Task: estimate the HSE06 hybrid DFT result for orthorhombic SiC (Imm2).
Answer: calculated bandgap energy 1.23 eV
When SiC (4H, P63mc) is measured, the band gap is 3.23 eV (indirect).

Q: What does HSE06 hybrid DFT give for orthorhombic ScHf4Ti (Amm2) (+2.4% biaxial strain parallel to (100))?
A: The calculated bandgap energy is 0.00 eV.

Q: What does HSE06 hybrid DFT give for monoclinic CaPdBr5 (C2/c)?
A: The calculated bandgap energy is 0.00 eV.

Q: What does SOGGA11 give for ReNbB2 (Amm2)?
A: The calculated bandgap energy is 0.00 eV.